DFT results

With HISS, we obtain for interstitial H near the a-HfO₂/a-SiO₂ interface (d = 5.5 Å from interface 2 into a-HfO₂, bonding: 1 O (q = +2), 3 Hf (q = -1)) (remark: one site in one model; the glass itself may hold the carrier; a charge may be bound only by the small cell; the same calculation in HSE06 missed its lab check) a transition level above valence band of amorphous HfO2 (+2/+1) of 0.13 eV.